Calculated properties

compound & space group & system & theory & result \\
\hline
MgHgSeS & R3m & - & r²SCAN & density 5.36 g/cc; decomposition energy ΔE_d (compound minus competing phases) 78 meV/atom; atomization energy per atom 2.81 eV per atom \\
Ti3Nb2MoB4 & Amm2 & (011) surface & the study of adsorption in HSE06+D4 (starting from r2SCAN's structures) & HSE06-D4 adsorption energy of CO -3.73 eV \\